Task: estimate the r2SCAN meta-GGA result for TaNbP4 (P-1).
Answer: avg. distance from Ta to its 11 NNs 2.759 Å